Computed values

crystal & space group & system & method & remark & result \\
\hline
OH-terminated α-cristobalite SiO2(101) with 4.9 single Si-OH groups per nm² & - & band of the bend of OH bonded to Si (mixed with the Si-O stretch of OH bonded to Si; the higher in wavenumber of 2 such; one mode per cell) at the reacting site after the step In-O-H* + HfCl4 → In-O-HfCl3* + HCl (earlier: InMe3 binds at O-H and loses Me as CH4, then H2O replaces the grafted group's Me with OH, releasing CH4 (twice)), slab model with a cell area of 1.6 nm² & rev-vdW-DF2 & not checked against measurements; the product may have lower forms & absolute IR intensity A per cell (E-field perpendicular to the surface) 4.9 km/mol \\
2H-WS2 (space group P63/mmc) with Se replacing 2.08% of the S atoms (7.7×10²⁰ cm⁻³) & - & bulk layered structure, periodically repeated neutral impurities, r2SCAN+rVV10 lattice of the pure host, spin-orbit coupling not included & TASK on r2SCAN+rVV10 geometries & not checked against measurements & electron–dopant scattering potential (rms matrix element × cell volume) for states 0.66 Å⁻¹ apart and 0.00 eV from the band edge 6 eV Å³ \\
amorphous InGaZnO4 (cooled at 270 K/ps) & - & O atom (bonded to 2 In and 1 Ga; 2.99 Å from the defect) at an O vacancy (charge +2; the missing O was bonded to 1 In and 2 Ga; nearest metals Ga at 2.0 Å, In at 2.1 Å, In at 2.8 Å, Ga at 3.0 Å and Ga at 3.1 Å) & r2SCAN & not checked against measurements; a learned potential made the glass; without the cell's charged background, about 0.2 eV higher per unit of positive charge; with the core hole its sign may differ & initial-state O 1s core-level binding energy shift relative to the O average in the defect-free film 0.09 eV; initial-state oxygen 1s core-electron binding energy minus that of the same atom without the defect 0.12 eV \\
gaseous TaCl4(dmae) & - & name: tetrachloro(2-dimethylaminoethoxo)tantalum & binary-encounter-Bethe (BEB) theory on G0W0 levels//ωB97X-D3(BJ) & not checked against measurements & peak total electron-impact ionisation cross-section 33.5 Å²; electron ionization (EI) cross-section peak energy 72 eV \\
(001)Ge/GeO2 structure & - & interstitial H (charge -1; 0.1 Å into the amorphous GeO2 from the interface; nearest its centre are H at 0.0 Å, Ge at 1.5 Å and O at 2.2 Å) in a stack & PBEsol on HSE06 geometries & atoms' shifts narrowly missed their lab check; one small model of the interface; includes a wider rearrangement of the stack; atoms move off their sites & change in O 1s binding energy on introducing the defect (initial-state model, single atom, lower in value of 2 kinds of site 4.0 Å from the defect centre) -0.68 eV; initial-state contribution to the defect-induced O 1s binding-energy shift ΔE_B of an individual atom 4.0 Å from the defect center (algebraically higher of 2 distinct shifts at that distance) -0.18 eV; defect-induced initial-state Ge 2p core-level shift for one atom 4.1 Å from the defect center -0.18 eV \\
HfZrO4 & Pc & Si dopant on a Hf site paired with an O vacancy, polar orthorhombic phase, Hf and Zr in alternate (001) planes, charge +1, spin 1/2, on the O site with 2 Hf and 2 Zr at a mean 2.19 Å, about C1 symmetry, nucleus: O with 2 Hf at 2.14 to 2.20 Å and 2 Zr at 2.15 to 2.26 Å, 2.2 Å from the atom with the most spin & PBEsol on HSE06 geometries & this charge is never the stable one & ¹⁷O A_iso -8.27 MHz; axial component of the ¹⁷O hyperfine tensor, (A∥ − A_iso)/2 -3.24 MHz; C_Q(¹⁷O) -1.19 MHz; net unpaired spin inside the atomic Voronoi polyhedron 0.055 electrons \\
alpha-Al2O3 & R-3c & Hf dopant on an Al site paired with an Al vacancy, charge 0, spin 1, about C1 symmetry, nucleus: Al with 6 O at 1.83 to 1.96 Å, 1.88 Å from the atom with the most spin & DD-PBE0 on HSE06 geometries & the isotropic part lacks core polarization & a_iso(²⁷Al) -9.99 MHz; ²⁷Al anisotropic hyperfine constant b (A∥ = a + 2b) 0.71 MHz \\
W(CO)6 adsorbed on bare β-Si3N4(0001) & - & coverage 0.67 per nm², intact & r2SCAN+rVV10 & the surface is metastable, as it has a lower form & shortest bond from adsorbate O to surface Si 1.63 Å; shortest bond from adsorbate C to surface N 1.40 Å; largest adsorption-induced change in C-O bond length 0.245 Å; largest adsorption-induced change in W-C bond length 0.069 Å \\
individual molybdenum atom adsorbed on the (111) surface of silver under an equibiaxial compressive strain of 1.5% & - & - & transition-state theory on RPBE with r2SCAN+rVV10's prefactor & not checked against measurements; only a scale, as the barrier is under 3 kT & site-to-site jump frequency per path along the easiest direction at 25 °C 4.4e+11 s⁻¹; site-to-site jump frequency per path along the easiest direction at 100 °C 5.3e+11 s⁻¹; site-to-site jump frequency per path along the easiest direction at 250 °C 6.6e+11 s⁻¹; site-to-site jump frequency per path along the easiest direction at 400 °C 7.4e+11 s⁻¹ \\
bulk crystalline CuBr & F-43m & etch reaction CuBr(s) + Hacac(g) → Cu(acac)(g) + HBr(g) & RPBE//r2SCAN+rVV10 & only r2SCAN+rVV10 has a lab check's verdict & total reaction energy per atom removed 1.91 eV \\
zinc-blende GaP & F-43m & Te dopant on a P site paired with interstitial H, charge +1, spin 1/2, about Cs symmetry, nucleus: Ga with 3 P at 2.32 to 2.36 Å, 1 H at 2.61 Å and 1 Te at 2.66 Å, 3.69 Å from the atom with the most spin & HSE06 & this charge is never the stable one; the isotropic part lacks core polarization & ⁶⁹Ga A-tensor eigenvalue of least magnitude 313 MHz; middle principal value of A(⁶⁹Ga) by magnitude 313 MHz; principal value of A(⁶⁹Ga) with the greatest magnitude 346 MHz \\
bare RuAl(110) surface & - & ordered monolayer of the thiol C11H22S (R-SH → RS* + ½ H2, R = undec-10-enyl), 5.32 × 10¹⁴ molecules/cm², 2 per cell & rev-vdW-DF2 & r2SCAN+rVV10's magnetism here may be an artefact & number of gauche torsions along the tails, N_g 0 per cell; ⟨N_bonds⟩ (molecule–surface) 2 per molecule; mean bonding distance between sulfur in the molecule and ruthenium in the surface 2.35 Å \\
Si–Si bond-breaking reaction of NH4⁺/F⁻ with SiHF2-SiH3, a cluster model for silicon, in water & - & explicit solvation by 3 extra waters, 1 molar etchant in preassociated form, associative channel & ωB97M-V/SMD//B3LYP-D4 & this method missed its lab check & free energy of activation ΔG_act (25 °C, max. rise from reactants or any prior minimum, even off-path) 71.5 kJ mol⁻¹; log10 of the Eyring rate constant per bond (s⁻¹) at 25 °C and 1 M preassociated etchant 0.3 \\
CuCl(110) surface & - & ligand transfer Cl* + Sn(acac)2 → acac* + SnCl(acac), which hands acac to a top Cu atom (originally bonded to 3 Cl), in-plane supercell area: 1.60 nm2 & HSE06-D3(BJ)//r2SCAN+rVV10 & r2SCAN+rVV10 missed its lab check on barriers; a higher saddle may lie on the way; a lower path may exist; the product has a lower form; the saddle may be that of another motion; the whole slab distorted, so it may not be the real surface & largest cumulative energy rise from any state to a later one on the reaction and desorption pathway 2.58 eV \\
a-InGaZnO (In:Ga:Zn = 10:1:1) & - & In atom (bonded to 6 O at 2.07 to 2.30 Å), pristine structure from quench run 6 & HSE06 on r2SCAN geometries & such values missed their lab check, which had only other elements; a learned potential made the glass & ¹¹⁵In nuclear quadrupole coupling constant (C_Q) -235 MHz \\
reaction Ir(C2H4)2(acac)* → Ir(CH3C(O)CC(CH3)O)(C2H4)2* + H* on Ir(211) precovered with 2.2 Si per nm² & - & 1.82 nm² cell, acac: acetylacetonate & optB88-vdW//rev-vdW-DF2 & the same calculation in rev-vdW-DF2 missed its lab check on clean surfaces' barriers; the clean surface's value is doubtful; it binds differently on the clean surface & change in transition-state energy from the clean surface, with both energies relative to the gas -0.53 eV \\
amorphous In-Ga-Zn oxide (In:Ga:Zn = 3:2:1) & - & O atom (bonded to 1 In, 1 Ga and 1 Zn; 2.96 Å from the defect) at an O vacancy (charge 0; the missing O was bonded to 2 In, 1 Ga and 1 Zn; nearest metals Ga at 1.5 Å, In at 2.1 Å, In at 2.6 Å, Zn at 2.9 Å and Zn at 3.0 Å) & LAK on r2SCAN geometries & such values missed their lab check; a learned potential made the glass & nuclear quadrupole coupling constant C_Q of ¹⁷O 3.87 MHz \\
*HCO → *CH + *O over Rh(100) & - & - & harmonic transition-state theory on RPBE//rev-vdW-DF2 & - & log10 of the rate constant of the forward reaction in s⁻¹ at 200 °C 2.1; log10 of the rate constant of the forward reaction in s⁻¹ at 300 °C 4.0; log10 of the rate constant of the forward reaction in s⁻¹ at 400 °C 5.4; log10 of the reverse rate constant in s⁻¹ at 300 °C, per site at unit coverages 1.9 \\
a-GaZnO (Ga:Zn = 2:1) & - & O atom (bonded to 1 Ga and 2 Zn; 2.45 Å from the defect) at an O vacancy with one H 2.0 Å away (charge -1; as H on metal; the missing O was bonded to 2 Ga and 2 Zn; the metals nearest to the vacant site are Ga at 1.5 Å, Zn at 1.6 Å, Ga at 2.0 Å, Zn at 2.7 Å and Zn at 2.8 Å) & r2SCAN & not checked against measurements; a learned potential made the glass; metals trap two of the electrons; without the cell's charged background, about 0.2 eV higher per unit of positive charge; with the core hole its sign may differ & initial-state O 1s core-level binding energy shift relative to the O average in the defect-free film -0.45 eV; initial-state oxygen 1s core-electron binding energy minus that of the same atom without the defect 0.17 eV \\
interstitial H near the interface of HfSiO4 on Si(001) & - & 0.2 Å into the amorphous HfSiO4 from interface 1, the upper (001) face of Si against HfSiO4, bonded to 1 Hf + 1 Si at charge +1, bonded to 1 Si at charge -1 & HSE06 & one site in one model; its rebonding leaves an atom further out short of a bond; this method missed its lab check & isotropic 29Si hyperfine splitting constant of the atom bearing the most spin density, in the 0 charge state -381.0 MHz \\
Sn diffusion along the [1-210] symmetric tilt boundary with a (10-11) boundary plane in hcp Ru & - & - & RPBE & the same calculation in r2SCAN missed its lab check & energy of substitutional Sn relative to the lowest-energy Sn configuration there 0.00 eV; ΔE(Sn_Ru–V_Ru) vs. the lowest-energy Sn configuration there 1.18 eV \\
V_S–F complex near the a-HfO2/1L-MoS2 interface & - & 1.5 Å from interface 1, on the MoS2 monolayer side & r2SCAN+rVV10 & one site in one model; not checked against measurements & binding energy (positive if bound) relative to interstitial F 0.3 Å into the monolayer MoS2 (Fermi level at the VBM of monolayer MoS2) 2.4 eV; binding energy (positive if bound) relative to interstitial F 0.3 Å into the monolayer MoS2 (Fermi level at mid-gap of monolayer MoS2) 0.67 eV \\
bare (110) surface of GaAs & - & etch step CH3Cl(g) → CH3 (on 1 As) + Cl (on 1 Ga) (CH3Cl breaking its C-Cl bond), lateral cell size: 1.35 nm² & transition-state theory on RPBE//r2SCAN+rVV10 & not checked against measurements & log10(r/s⁻¹) for barrier crossing per vacant site from the gas at 1 Torr and 25 °C -14.3; log10(r/s⁻¹) for barrier crossing per vacant site from the gas at 1 Torr and 250 °C -7.3; log10(r/s⁻¹) for barrier crossing per vacant site from the gas at 1 Torr and 600 °C -3.4 \\
gaseous P(OH)3 & - & name: trihydroxyphosphine & binary-encounter-Bethe (BEB) theory on G0W0 levels//ωB97X-D3(BJ) & not checked against measurements & electron ionization (EI) cross-section peak energy 87 eV \\